[r²SCAN] PuNi2Si2 [No. 139]: g(EF) = 0.96 per eV per atom
[r2SCAN+rVV10] K2Na3SiP3 [No. 62]: principal EFG component Vzz at the Si site = 6.53 ×10²¹ V/m², ηQ(Si) = 0.10
[r2SCAN+rVV10] Ba2SnTe3 [No. 164]: ΔE(VB1–VB2) = 0.32 eV
[r²SCAN] NbPd14In [No. 123]: plasma energy = 3.76 eV, rms Fermi velocity ⟨v_F²⟩^(1/2) = 3.04 ×10⁵ m/s, figure of merit ρ0λ = 13.0 ×10⁻¹⁶ Ω m², ħω_p,min = 3.44 eV, max. plasma freq. = 3.91 eV, ρλ along the most favorable axis = 13.0 ×10⁻¹⁶ Ω m²
[r²SCAN] CeIrSb [Pnma]: g(EF) = 1.06 per eV per atom
[r²SCAN] Sr5PbO6 [No. 12]: electron effective mass mn* (density of states) = 1.7 m_0, effective density of states for electrons at T = 300 K = 5.5e+19 cm^-3, energy distance from the lowest conduction band to the next = 0.31 eV, effective mass of a hole (m*h) = 2.5 m_0, density-of-states mass md* for holes = 7.1 m_0, VB effective density of states at 300 K = 4.7e+20 cm^-3
[r²SCAN] CaLaMg4Pt2 [Amm2]: shortest Mg–Pt bond length = 2.73 Å, shortest Ca–Pt bond length = 3.00 Å, shortest La–Pt bond length = 3.02 Å
[r2SCAN+rVV10] Y4AuTeSe2 [No. 10]: ε″ (interband, 3 eV) = 4.5, ε″ (interband, 5 eV) = 7.5
[r2SCAN+rVV10] CuSnH2F8 [No. 2]: average volume per atom = 11.2 A^3/atom
[r²SCAN] Ac3InGa5O14 [No. 150]: ρλ product along the least favorable axis = 131 ×10⁻¹⁶ Ω m², current spin polarization = -100 %
[r2SCAN+U] Co2V2O5(SeO3)2 [No. 11]: oxygen 2p occupation number per atom = 4.8, VBM-referenced center of mass of the occupied O 2p partial DOS = -3.47 eV
[r2SCAN+U] Ag2VO(P2O7) [No. 14]: Curie-Weiss temperature θCW = -4.7 K
[r2SCAN+rVV10] Tl3Sr2USe6 [No. 12]: average volume per atom = 30.7 A^3/atom
[r²SCAN] Ag5In3 [No. 65]: ħω_p (intraband, unscreened) = 7.61 eV, lowest unscreened intraband plasma energy over electric-field directions = 7.22 eV, lowest plasmon excitation energy = 9.32 eV, Q_LSP (−ε′/ε″) at 633 nm = 1.6, solar absorptance at zero transmittance = 16 %, visible light transmittance of a 10 nm film = 26 %
[r²SCAN] Ce2Ir5B2 [R-3m], 193Ir Mössbauer spectrum: ⟨δ⟩ relative to Ir metal = 0.42 mm/s
[r²SCAN] Ta3V2Ge3 [No. 193]: average volume per atom = 15.3 A^3/atom